Zr at the (11-21)[1-100] symmetric tilt grain boundary in hcp Ru, substituting for Ru on the boundary plane, one solute atom per 0.84 nm²
functional: r²SCAN
remark: this method missed its lab check
segregation energy relative to a substitutional site in bulk Ru (negative = favorable segregation): -0.33 eV